| Formula | Space group | Case | Theory | Remark | Result |
|---|---|---|---|---|---|
| Sn<sub>6</sub>Cu<sub>3</sub>Co(001) | #14 | 18.2 Å film | DFT (LDA) | doubtful: it includes the strain energy of another functional's geometry | specific surface energy 0.98 J m⁻² |
| Sn<sub>5</sub>Mo | #140 | - | HSEsol | - | calculated electronic band gap 0.00 eV |
| PdLaMg<sub>2</sub> | #63 | - | LAK | - | DOS within ~0.4 eV of E<sub>F</sub> 0.520 states/eV per atom |
| MgRh2Ni | I-4m2 | (100) surface, 7.5 Å film | DFT-PBEsol | - | workfunction 4.48 eV |
| SnPt<sub>3</sub>La | #99 | V<sub>Pt</sub> (q = 0) (10-fold site), 30-atom cell, from the pure elements | PET-OMat-S (machine-learned potential) | - | ΔE<sub>f</sub> 1.32 eV |
| HfPbSc<sub>2</sub>O<sub>6</sub> | #146 | - | DFT-r2SCAN | - | unit-cell edge length a 5.549 Å; cell parameter along the c axis 14.65 Å |
| V2GaC | P63/mmc | - | r²SCAN+D3(BJ) | - | DOS within ~0.4 eV of E<sub>F</sub> 0.550 states/eV per atom |
| Ag<sub>3</sub>CsBr<sub>6</sub> | #1 | V<sub>Ag</sub> (q = 0) (6-fold site), 30-atom cell | TASK | doubtful: the moment doesn't fit the electron count, so bands are partly filled on this k-mesh | total spin magnetic moment of the cell 0.827 μ_B; maximum local spin moment 0.122 μ_B |
| SnSi<sub>4</sub>Ge<sub>5</sub> | #160 | Ga<sub>Si</sub> (site 1 of 4), 1 in 16 | DFT-r2SCAN | - | DOS within ~0.4 eV of E<sub>F</sub> 0.085 states/eV per atom |
| CdZn3O4 | I-42m | (100) surface, 11.7 Å film | DFT-HSE06 | - | electron affinity (EA) 5.79 eV |
| YCu4Al2 | I4/mmm | - | SevenNet-l3i5 (machine-learned potential) | - | volume per atom 15.1 Å3/atom |
| Ga<sub>4</sub>In<sub>3</sub>P<sub>3</sub>As<sub>4</sub> | #160 | Ge<sub>In</sub> (next to 4 As), 1 in 9 | SevenNet-0 (machine-learned potential) | - | substitution energy 0.27 eV |
| SnGa<sub>2</sub>La<sub>5</sub> | #140 | - | DFT-r2SCAN | - | unit-cell edge length a 8.562 Å; cell parameter along the c axis 13.59 Å |
| VHf<sub>3</sub>Te<sub>8</sub> | #166 | - | MACE-MPA-0 (machine-learned potential) | doubtful: it includes the strain energy of another functional's geometry | formation energy per atom -0.70 eV atom⁻¹ |
| AlSn4 | Ccce | (001) surface, 9.9 Å film | DFT-PBEsol | - | average distance from each atom to its closest neighbor 2.844 Å; geometric slab thickness excluding atomic radii 8.481 Å; min. internuclear distance 2.758 Å |
| HfTl<sub>2</sub>Cl<sub>4</sub>IBr | #8 | - | PET-OMat-S (machine-learned potential) | doubtful: it relaxed to a cell whose proportions differ from the given one's by over 8% | K<sub>0</sub> 5 GPa |